surface reaction Al(CH$_{3}$)$_{3}$* + Ti(CH$_{3}$)Cl$_{3}$* ⟶ Al(CH$_{3}$)$_{3}$Cl* + Ti(CH$_{3}$)Cl$_{2}$* on the Al-terminated Al$_{3}$Ti(110) slab by RPBE//rev-vdW-DF2 (remark: this method puts whole depositions too far uphill) => reaction energy (each species adsorbed separately) 0.27 eV
N$_{2}$H$_{4}$(ads) → NH$_{2}$NH(ads) + H(ads) on Me-amd-precovered (2.5 nm⁻²) Rh(111), 1.57 nm² cell, Me-amd: N,N'-dimethylacetamidinate by RPBE//rev-vdW-DF2 (remark: not checked against measurements) => reaction energy (each species adsorbed separately) -0.09 eV
reaction Mo((CH3)3CN)2(NH3)* → Mo((CH3)3CNH)((CH3)3CN)(NH2)* on Mo/N-terminated β-Mo2N(001) by r2SCAN+rVV10//rev-vdW-DF2 (remark: this method puts whole depositions too far uphill; the program warned about an electronic state) => reaction energy (each species adsorbed separately) -0.63 eV
α-cristobalite SiO2(101) with 4.9 single silanols per nm², reaction O-AlMe(OiPr)* + N2H4 → O-Al(OiPr)(NHNH2)* + CH4 (co-reactant's ligand exchange; following O-H* + AlMe2(OiPr) → O-AlMe(OiPr)* + CH4; the grafted Al is bonded to one O and one OH of the surface), 1.63 nm² cell by RPBE//r2SCAN+rVV10 (remark: not checked against measurements) => reaction energy (from the separated reactants to the separated products) -0.58 eV, reaction energy (from the separated reactants to the separated products, at the best site found) -0.84 eV, reaction energy (from the separated reactants to the adsorbed products, before desorption) -0.49 eV, desorption energy of the gaseous product -0.10 eV
elementary step SiHI$_{2}$* → SiI$_{2}$* + H* on the Si termination of Mo$_{3}$Si(110) at 14.8 nm⁻² F precoverage, periodic surface cell of 1.35 square nanometres by RPBE//rev-vdW-DF2 (remark: not checked against measurements; the surface itself rearranges; the layer rearranges into a higher form than its reference, and a lower one may exist; the layer rearranges into a lower form than its reference; the layer has a lower arrangement that the search missed; may include a further rebuilding of the surface) => reaction energy (each species adsorbed separately) -0.42 eV
elementary step Ni(CH$_{2}$CHCH$_{2}$)$_{2}$(ads) + H(ads) → Ni(CH$_{2}$CHCH$_{2}$)(ads) + CH$_{3}$CHCH$_{2}$(ads) on the Al-terminated (100) surface of NiAl by RPBE//rev-vdW-DF2 (remark: this method puts whole depositions too far uphill) => reaction energy (each species adsorbed separately) -1.13 eV
hydrogenated amorphous silicon, with 10% H (modelled as H12Si108), reaction Si-H + HCl → Si-Cl + H2 of one molecule with one Si-H bond, at one 1.49 Å bond picked as typical, with the attacked Si bonded to 2 H and 2 Si, and the leaving H to 1 Si by r2SCAN+rVV10 (remark: this method missed its lab check on reaction energies; a learned potential made the glass; some cells of the glass have a lower form) => reaction energy (from the free gas and the empty glass, with the by-product removed to the gas, negative if favourable) -0.19 eV
amorphous La2O3, reaction La-O + H2O → La-OH + H-O of one molecule with one La-O bond, mean over 2 typical bonds by r2SCAN on r2SCAN+rVV10 geometries (remark: the same calculation in r2SCAN+rVV10 missed its lab check on reaction energies; a learned potential made the glass; the search is unsure in glasses with a metal; many such bonds gave no path; at some sites the attacked bond doesn't fully break; at some sites the search may have missed a lower form) => reaction energy (from the free gas and the empty glass, negative if favourable) -0.87 eV
the reaction AlHI* → AlH* + I* on Al/Cu-terminated η2-CuAl(001) (axes b < c < a) by RPBE//rev-vdW-DF2 (remark: this method puts whole depositions too far uphill) => reaction energy (each species adsorbed separately) -0.16 eV
amorphous Ta3N5, reaction Ta-N + HCl → Ta-Cl + H-N of one molecule with one Ta-N bond, lowest found in a search over such bonds by PBE0-D3(BJ) on r2SCAN+rVV10 geometries (remark: the same calculation in r2SCAN+rVV10 missed its lab check on reaction energies; a learned potential made the glass; the search is unsure in glasses with a metal; the attacked bond doesn't fully break) => reaction energy (from the free gas and the empty glass, negative if favourable) -1.27 eV
amorphous ZnSnO3, reaction Zn-O + H2 → Zn-H + H-O of one molecule with one Zn-O bond, at one 2.06 Å bond picked as typical, with the attacked Zn bonded to 5 O, and the leaving O to 2 Sn and 2 Zn at angles of 104°, 109° and 110° to the bond by rev-vdW-DF2 on r2SCAN+rVV10 geometries (remark: the same calculation in r2SCAN+rVV10 missed its lab check on reaction energies; a learned potential made the glass; the search is unsure in glasses with a metal; reducing the cations instead may be far more favourable; the attacked bond doesn't fully break) => reaction energy (from the free gas and the empty glass, negative if favourable) 1.13 eV
Si(100)(2×1) with two F atoms per dimer (one on each Si), etch step F2(g) → F (on a further Si) + F (on the site's neighbour Si), with the surface's P-Si and Si-Si parted (the first reaction of F2 near the Si-Si back bond of (*Si)2(*SiF)SiF; doped with P; P in place of a subsurface Si, two bonds from the site), lateral cell size: 1.18 nm² by r2SCAN+rVV10 (remark: not checked against measurements; a state is metallic, and so sensitive to the k-mesh; for very heavy doping, and the dopant's effect is uncertain by about 0.1 eV) => reaction energy (from the separated reactants to the product) -7.35 eV